Computed values

amorphous InGaZnO4 of low density (5.53 g/cm³), O atom (bonded to 1 In and 2 Ga at 1.86 to 2.06 Å), defect-free, quenched sample 3 by LAK on r²SCAN geometries (remark: such values missed their lab check; a learned potential made the glass) -> quadrupole coupling C_Q of ¹⁷O 3.99 MHz